[r²SCAN+rVV10] Y4LaTe6 (Cmcm): N_5d(EF) of La in states/(eV·La atom) = 0.29, N_4f(EF) of La in states/(eV·La atom) = 0.13, N_4d(EF) of Y in states/(eV·Y atom) = 0.77, N_5s(EF) of Te in states/(eV·Te atom) = 0.004, N_5p(EF) of Te in states/(eV·Te atom) = 0.060